{"formula": "(001)-oriented layered perovskite Sr₂VO₄ surface", "case": "12.6 Å thin film", "xc": "GGA-PBEsol", "net moment [μB/atom]": 0.11}
{"formula": "(001)-oriented Fe₄Ni surface", "sg": "I4/mmm", "case": "7.1 Å thin film", "xc": "GGA-PBE", "mean distance to the nearest neighbour [Å]": 2.438, "distance between the film's outermost nuclei [Å]": 5.548, "shortest distance between two atoms [Å]": 2.426}